At the r²SCAN+rVV10 level, WCs2S4 (101) in Pnma, #62 (terminated by 2 S, with Cs beneath) shows a surface energy of 0.27 J/m2.
At the r²SCAN+rVV10 level, BiOBr in P4/nmm, #129 shows a layer electron affinity of 4.70 eV, a layer thickness between outermost nuclei of 5.68 Å, a layer strain when freed of -0.5 %, a layer spacing in the crystal of 8.16 Å and a shortest contact between layers of 3.78 Å.